DFT results

| compound | symmetry | method | result |
|---|---|---|---|
| triclinic SrMgSn(PO4)2 | No. 2 | r2SCAN | mean Bader basin volume (Sr) 17.8 Å³; mean Bader basin volume (Mg) 5.3 Å³; mean Bader basin volume (Sn) 23.5 Å³; mean Bader basin volume (P) 2.8 Å³; mean Bader basin volume (O) 17.2 Å³ |
| VFe2AlB4 | Pmmm | r2SCAN | resistivity times mean free path along worst axis 174 ×10⁻¹⁶ Ω m² |
| Na4Al3Si3O12Br | P-43n | r2SCAN | bulk modulus 60 GPa |
| Na2LiPaSe4 | P2/m | r2SCAN+rVV10 | electron density of states mass 11 m_e; effective density of conduction states at 300 K 9.7e+20 per cm³; distance to the next conduction band 0.07 eV; hole mass 1.3 m_e; hole density of states mass 4.0 m_e; effective density of valence states at 300 K 2e+20 per cm³ |
| orthorhombic ZnAl2 | No. 62 | r2SCAN | volume 15.6 Å³/atom |
| V6CP2 | C2/m | r2SCAN | elastic constant (C44) 142 GPa; elastic constant (C55) 135 GPa; elastic constant (C66) 158 GPa; elastic constant (C15) -4.2 GPa; elastic constant (C25) 12.8 GPa; elastic constant (C35) -6.4 GPa |
| Ba4Tb2Cd3S10 | Cmc21 | r2SCAN+rVV10 shifted to the HSE06 gap | refractive index at 589 nm (along a) 2.47; refractive index at 589 nm (along b) 2.43; refractive index at 589 nm (along c) 2.45 |
| monoclinic V5Al2 | No. 12 | r2SCAN | net moment 0.00 μB/atom |